Calculations on SrMgS$_2$O$_8$ (space group R$\bar{3}$) with HSE06 yield an a-axis lattice constant of 4.808 Å, a lattice constant c of 21.57 Å, a mass per unit volume of 3.507 g/cm³, an average nearest-neighbor distance of 1.634 Å, a smallest first-neighbour distance of oxygen of 1.470 Å and a distance from O to its farthest first-shell neighbor of 1.480 Å.
Calculations on CsIrTe2 (space group P63/mmc) with optB88-vdW (remark: without LO-TO splitting) yield a highest-frequency Γ mode without LO–TO splitting of 167 cm⁻¹.
Calculations on YDS (space group Fd$\bar{3}$m) with MACE-MPA-0 (machine-learned potential) yield a lowest zone-centre optic mode frequency (negative when imaginary) of 71.81 cm⁻¹.
With GAM, we obtain for barium yttrium zirconium oxide (Ba$_2$YZrO$_6$) (space group C2/m) ((001) in-plane biaxial strain of +1.2%) a computed E$_{gap}$ of 0.00 eV.
Calculations on Cu$_2$Ga$_2$SeTe$_3$ (space group C2) ((001) in-plane biaxial strain of -1.2%) with r2SCAN yield a computed smallest valence-to-conduction band gap at the same k-point of 0.702 eV.
With r²SCAN-L, we obtain for cobalt platinum silicide (CoPtSi$_4$) (space group P4/mmm) (remark: doubtful: the cell and its end members may not have kept one structure) a mixing enthalpy with respect to Fm$\bar{3}$m CoSi$_2$ and Fm$\bar{3}$m PtSi$_2$ of -16.49 meV atom⁻¹.
Calculations on Li$_2$MgGeTe$_4$ (space group I$\bar{4}$) ((001) in-plane biaxial strain of +2%) with r²SCANh yield a computed smallest valence-to-conduction band gap at the same k-point of 2.188 eV.
With GAM, we obtain for intermetallic ScRuNiIn (space group F$\bar{4}$3m) (remark: without LO-TO splitting) a highest-frequency Γ mode without LO–TO splitting of 247 cm⁻¹.